DFT results

CdI2-type tin diselenide by GW (G₀W₀@PBE) → theoretical E<sub>g</sub>^dir 1.325 eV; vs measured: smallest direct gap = 1.97 eV (CdI2 type, single crystal, 77 K, allowed direct transitions, optical absorption edge)